{"formula": "a-Ga-Zn-O (cation ratio Ga:Zn = 1:5)", "case": "Zn atom (bonded to 4 O at 1.94 to 2.03 Å) (the higher in coupling of 2 such), no defects, quench #5", "xc": "DFT (r2SCAN)", "remark": "such values missed their lab check; a learned potential made the glass", "QCC C_Q for Zn-67 [MHz]": 23.9, "asymmetry parameter of the nuclear quadrupole interaction": 0.58}
{"formula": "a-In-Zn-O (cation ratio In:Zn = 1:1)", "case": "Zn atom (bonded to 4 O; 3.52 Å from the defect) at an O vacancy (charge 0; the missing O was bonded to 1 In and 2 Zn; nearest metals Zn at 1.4 Å, Zn at 1.7 Å, In at 1.9 Å, Zn at 3.4 Å and Zn at 3.5 Å)", "xc": "LAK on r2SCAN geometries", "remark": "such values missed their lab check; a learned potential made the glass", "QCC C_Q for Zn-67 [MHz]": 24.5}
{"formula": "a-In-Zn-O (cation ratio In:Zn = 1:2)", "case": "Zn atom (bonded to 5 O; 3.22 Å from the defect) at an O vacancy (charge 0; the missing O was bonded to 2 In and 2 Zn; nearest metals In at 1.7 Å, Zn at 2.1 Å, Zn at 2.4 Å, In at 2.6 Å and Zn at 3.2 Å)", "xc": "HSE06 on r2SCAN geometries", "remark": "such values missed their lab check; a learned potential made the glass; it may ionize in a larger cell", "QCC C_Q for Zn-67 [MHz]": 29.8}
{"formula": "a-In-Zn-O (cation ratio In:Zn = 1:5)", "case": "Zn atom (bonded to 4 O; 3.27 Å from the defect) at an O vacancy (charge 0; the missing O was bonded to 4 Zn; nearest metals Zn at 1.7 Å, Zn at 1.8 Å, Zn at 1.9 Å, Zn at 2.1 Å and Zn at 3.2 Å)", "xc": "HSE06 on r2SCAN geometries", "remark": "such values missed their lab check; a learned potential made the glass; it may ionize in a larger cell", "QCC C_Q for Zn-67 [MHz]": 30.0}
{"formula": "a-Ga-Zn-O (cation ratio Ga:Zn = 1:2)", "case": "Zn atom (bonded to 4 O; 3.15 Å from the defect) at interstitial H (charge -1; as H on metal; nearest metals Zn at 1.6 Å, Zn at 1.7 Å, Zn at 2.9 Å, Zn at 3.1 Å and Ga at 3.2 Å)", "xc": "DFT (r2SCAN)", "remark": "such values missed their lab check; a learned potential made the glass; usually not the lowest form at this charge; the sign means little, as η is near 1", "QCC C_Q for Zn-67 [MHz]": -15.7, "asymmetry parameter of the nuclear quadrupole interaction": 0.98}
{"formula": "amorphous In-Ga-Zn oxide (In:Ga:Zn = 1:2:1)", "case": "Zn atom (bonded to 4 O; 3.27 Å from the defect) at interstitial H (charge -1; as a hydroxyl; nearest metals Ga at 2.3 Å, Ga at 2.3 Å, Zn at 2.8 Å, Zn at 3.0 Å and In at 3.0 Å)", "xc": "DFT (r2SCAN)", "remark": "such values missed their lab check; a learned potential made the glass; metals trap two of the electrons, and in HSE06 such forms are almost never as stable as charge +1; includes a lasting rearrangement of the glass", "QCC C_Q for Zn-67 [MHz]": 17.8, "asymmetry parameter of the nuclear quadrupole interaction": 0.71}
{"formula": "a-In-Zn-O (cation ratio In:Zn = 1:3)", "case": "Zn atom (bonded to 5 O at 1.93 to 2.41 Å), no defects, quench #6", "xc": "DFT (r2SCAN)", "remark": "such values missed their lab check; a learned potential made the glass", "QCC C_Q for Zn-67 [MHz]": -25.3, "asymmetry parameter of the nuclear quadrupole interaction": 0.44}
{"formula": "a-Ga-Zn-O (cation ratio Ga:Zn = 2:1)", "case": "Zn atom (bonded to 4 O; 3.93 Å from the defect) at interstitial H (charge +1; as a hydroxyl; nearest metals Ga at 2.4 Å, Zn at 2.4 Å, Ga at 2.6 Å, Ga at 3.1 Å and Ga at 3.3 Å)", "xc": "HSE06 on r2SCAN geometries", "remark": "such values missed their lab check; a learned potential made the glass", "QCC C_Q for Zn-67 [MHz]": -26.5}
{"formula": "a-In–Ga–Zn–O with cation ratio In:Ga:Zn = 2:1:3", "case": "Zn atom (bonded to 4 O; 3.90 Å from the defect) at interstitial H (charge -1; as H on metal; nearest metals Ga at 1.6 Å, In at 1.9 Å, Zn at 2.7 Å, Zn at 3.0 Å and Ga at 3.2 Å)", "xc": "LAK on r2SCAN geometries", "remark": "such values missed their lab check; a learned potential made the glass; usually not the lowest form at this charge", "QCC C_Q for Zn-67 [MHz]": -20.2}
{"formula": "a-In–Ga–Zn–O with cation ratio In:Ga:Zn = 1:3:6", "case": "Zn atom (bonded to 4 O at 1.87 to 2.13 Å), no defects, quench #7", "xc": "DFT (r2SCAN)", "remark": "such values missed their lab check; a learned potential made the glass", "QCC C_Q for Zn-67 [MHz]": -25.3, "asymmetry parameter of the nuclear quadrupole interaction": 0.84}
{"formula": "a-In–Ga–Zn–O with cation ratio In:Ga:Zn = 5:1:6", "case": "Zn atom (neighbours O at 1.97, 2.00 and 2.15 Å; H at 1.60 Å; nearest metal Zn at 2.77 Å; 1.6 Å from the defect) at interstitial H (charge -1; as H on metal; nearest metals Zn at 1.6 Å, Zn at 1.7 Å, In at 3.1 Å, In at 3.4 Å and Zn at 3.4 Å)", "xc": "HSE06 on r2SCAN geometries", "remark": "such values missed their lab check; a learned potential made the glass; usually not the lowest form at this charge; includes a lasting rearrangement of the glass; the sign means little, as η is near 1", "QCC C_Q for Zn-67 [MHz]": -26.8, "asymmetry parameter of the nuclear quadrupole interaction": 0.99}
{"formula": "a-Ga-Zn-O (cation ratio Ga:Zn = 1:1)", "case": "Zn atom (neighbours O at 1.96, 2.04 and 2.35 Å; H at 1.60 Å; nearest metal Ga at 2.64 Å; 1.6 Å from the defect) at an O vacancy with one H 2.2 Å away (charge -1; as H on metal; the missing O was bonded to 1 Ga and 3 Zn; the metals nearest to the vacant site are Ga at 1.5 Å, Zn at 1.7 Å, Zn at 1.8 Å, Zn at 2.0 Å and Ga at 3.3 Å)", "xc": "LAK on r2SCAN geometries", "remark": "such values missed their lab check; a learned potential made the glass; metals trap two of the electrons", "QCC C_Q for Zn-67 [MHz]": -27.9, "asymmetry parameter of the nuclear quadrupole interaction": 0.71}
{"formula": "a-In–Ga–Zn–O with cation ratio In:Ga:Zn = 2:1:2", "case": "Zn atom (bonded to 4 O at 1.91 to 2.04 Å), no defects, quench #5", "xc": "DFT (r2SCAN)", "remark": "such values missed their lab check; a learned potential made the glass", "QCC C_Q for Zn-67 [MHz]": 16.1, "asymmetry parameter of the nuclear quadrupole interaction": 0.65}
{"formula": "a-Ga-Zn-O (cation ratio Ga:Zn = 5:1)", "case": "Zn atom (bonded to 4 O at 1.92 to 1.99 Å), no defects, quench #6", "xc": "DFT (r2SCAN)", "remark": "such values missed their lab check; a learned potential made the glass", "QCC C_Q for Zn-67 [MHz]": -15.0, "asymmetry parameter of the nuclear quadrupole interaction": 0.62}
{"formula": "amorphous InGaZnO4 of low density (5.24 g/cm³)", "case": "Zn atom (bonded to 3 O; 2.48 Å from the defect) at interstitial H (charge +1; as a hydroxyl; nearest metals Zn at 2.5 Å, Zn at 2.6 Å, Ga at 3.3 Å, Zn at 3.4 Å and In at 3.4 Å)", "xc": "DFT (r2SCAN)", "remark": "such values missed their lab check; a learned potential made the glass; includes a lasting rearrangement of the glass", "QCC C_Q for Zn-67 [MHz]": 55.3, "asymmetry parameter of the nuclear quadrupole interaction": 0.31}
{"formula": "a-In–Ga–Zn–O with cation ratio In:Ga:Zn = 10:1:1", "case": "Zn atom (neighbours O at 1.92, 2.04 and 2.07 Å; H at 1.65 Å; nearest metal Zn at 3.22 Å; 1.65 Å from the defect) at an O vacancy holding one H (charge -1; as H on metal; the missing O was bonded to 3 In and 1 Zn; nearest metals In at 2.1 Å, In at 2.1 Å, Zn at 2.2 Å, In at 2.6 Å and Zn at 3.7 Å)", "xc": "DFT (r2SCAN)", "remark": "such values missed their lab check; a learned potential made the glass; it may ionize in a larger cell; metals trap two of the electrons, and in HSE06 such forms are almost never as stable as charge +1", "QCC C_Q for Zn-67 [MHz]": 28.4, "asymmetry parameter of the nuclear quadrupole interaction": 0.63}